compound  case  theory  remark  log10 of the pre-exponential factor in s⁻¹ at 25 °C, including the zero-point contribution  log10 of the rate constant in s⁻¹ from the pre-reaction complex at 400 °C  log10(r/s⁻¹) for the per-bond rate r at 400 °C and an equilibrium gas pressure of 1 bar  log10 of the pre-exponential factor in s⁻¹ at 400 °C, including the zero-point contribution  log10 of the rate constant in s⁻¹ from the pre-reaction complex at 900 °C  log10(r/s⁻¹) for the per-bond rate r at 900 °C and an equilibrium gas pressure of 1 bar
non-crystalline SiC hydrogenated to 42 at.% H (cell formula Si40C44H60)  reaction Si-CH3 + HCl → Si-Cl + CH4 of one molecule with one Si-CH3 bond, at one 1.89 Å bond picked as typical, with the attacked Si bonded to 3 C and 1 Si, and the leaving C to 3 H and 1 Si at angles of 107°, 107° and 119° to the bond  transition-state theory on r2SCAN+rVV10  not checked against measurements; the glass is a bond-switching model; the highest of 2 saddles; no tunnelling or back reaction  10.0  -4.6  -7.1  10.8  2.2  -1.8
organosilicate glass (SiCOH) with CH3/Si = 2/3 (Si27C18O45H54 model)  reaction Si-O + CH3OH → Si-OCH3 + H-O of one molecule with one Si-O bond, one bond selected for low TS and product energies, r = 1.63 Å, CN(attacked Si) = 4 O, CN(leaving O) = 2 Si, angle at the leaving atom 126°  transition-state theory on r2SCAN+rVV10  not checked against measurements; the glass is a bond-switching model; no tunnelling or back reaction  13.6  3.0  -1.0  12.6  6.8  1.4